Calculated properties

formula  space group  theory  result
Mg<sub>2</sub>Pd<sub>8</sub>P  P4/mmm  r2SCAN  mean Bader basin volume (Mg) 5.4 Å³; mean Bader basin volume (Pd) 17.9 Å³; mean Bader basin volume (P) 12.1 Å³
La<sub>4</sub>ZnGaO  Cmcm  r2SCAN  mean Bader basin volume (La) 26.5 Å³; mean Bader basin volume (Zn) 34.4 Å³; mean Bader basin volume (Ga) 36.9 Å³; mean Bader basin volume (O) 12.8 Å³
CdZn<sub>2</sub>Se<sub>3</sub>  Cc  r2SCAN+rVV10  mean Bader basin volume (Cd) 21.5 Å³; mean Bader basin volume (Zn) 14.7 Å³; mean Bader basin volume (Se) 31.6 Å³
LuTa<sub>7</sub>O<sub>19</sub>  P-6c2  r2SCAN  mean Bader basin volume (Lu) 13.1 Å³; mean Bader basin volume (Ta) 8.9 Å³; mean Bader basin volume (O) 13.2 Å³
YMnF5  C2/c  r2SCAN+U  mean Bader basin volume (Y) 12.3 Å³; mean Bader basin volume (Mn) 10.4 Å³; mean Bader basin volume (F) 16.7 Å³
Fr<sub>2</sub>NbNiS<sub>4</sub>  Fddd  r2SCAN+rVV10  mean Bader basin volume (Fr) 42.6 Å³; mean Bader basin volume (Ni) 13.3 Å³; mean Bader basin volume (Nb) 14.2 Å³; mean Bader basin volume (S) 33.6 Å³
Pd<sub>9</sub>PtIn<sub>2</sub>  P4/mmm  r2SCAN  mean Bader basin volume (Pd) 15.7 Å³; mean Bader basin volume (Pt) 17.3 Å³; mean Bader basin volume (In) 14.3 Å³
LuCo3  R-3m  r2SCAN  mean Bader basin volume (Lu) 13.9 Å³; mean Bader basin volume (Co) 14.0 Å³
Ba<sub>6</sub>PtAu<sub>2</sub>O  P2<sub>1</sub>/c  r2SCAN  mean Bader basin volume (Ba) 32.8 Å³; mean Bader basin volume (Pt) 39.5 Å³; mean Bader basin volume (Au) 48.5 Å³; mean Bader basin volume (O) 18.4 Å³
Cs2BaNpF8  I-4m2  r2SCAN+U  mean Bader basin volume (Cs) 33.6 Å³; mean Bader basin volume (Ba) 25.8 Å³; mean Bader basin volume (Np) 16.0 Å³; mean Bader basin volume (F) 15.7 Å³
β-ZrNiH  Cmcm  r2SCAN  mean Bader basin volume (Zr) 13.1 Å³; mean Bader basin volume (Ni) 15.6 Å³; mean Bader basin volume (H) 5.6 Å³
Ca<sub>3</sub>Ir<sub>2</sub>Ga<sub>3</sub>  Pnma  r2SCAN  mean Bader basin volume (Ca) 14.7 Å³; mean Bader basin volume (Ir) 30.8 Å³; mean Bader basin volume (Ga) 22.7 Å³
K<sub>3</sub>NaU<sub>2</sub>Te<sub>6</sub>  C2/m  r2SCAN+rVV10  mean Bader basin volume (K) 22.5 Å³; mean Bader basin volume (Na) 10.3 Å³; mean Bader basin volume (U) 23.1 Å³; mean Bader basin volume (Te) 51.2 Å³
CaLaPd<sub>2</sub>Zn<sub>2</sub>  P-3m1  r2SCAN  mean Bader basin volume (Ca) 14.2 Å³; mean Bader basin volume (La) 22.6 Å³; mean Bader basin volume (Pd) 27.4 Å³; mean Bader basin volume (Zn) 19.7 Å³
La<sub>2</sub>FeIr<sub>3</sub>As<sub>4</sub>  P-4m2  r2SCAN  mean Bader basin volume (La) 20.6 Å³; mean Bader basin volume (Fe) 13.4 Å³; mean Bader basin volume (Ir) 21.1 Å³; mean Bader basin volume (As) 17.5 Å³
Y<sub>3</sub>CBi  P4/mbm  r2SCAN  mean Bader basin volume (Y) 17.5 Å³; mean Bader basin volume (C) 20.0 Å³; mean Bader basin volume (Bi) 46.2 Å³